Task: estimate the B3LYP-D4/C-PCM result for the reaction intermediate for cleavage of the W–O bond in WO2(OH)-OWO2OH (WO3 cluster model) by HF in aqueous solution (no further explicit waters, etchant at 1 mol/L, a path on which the metal first binds the new group; at this point: with the bond whole and a new group other than water on the metal).
Answer: d(W–O) for the bond to the leaving group 1.942 angstrom, new W–F bond length 1.920 angstrom and angle between the newly formed bond and the leaving-group bond 153 °

Task: estimate the B3LYP-D4/C-PCM result for the second transition state in the aqueous cleavage of the W-O bond of WO2(OH)-OWO2OH (a cluster model of WO3) by HF2⁻ (1 further explicit water, etchant at 1 mol/L, a path on which the metal first binds the new group; at this point: W-F forms and H transfer).
Answer: d(W–O) for the bond to the leaving group 2.229 angstrom, modulus of the imaginary frequency ωi 329 cm-1, incipient W–F bond length 2.369 angstrom and bond angle between the attacking and departing groups 81 °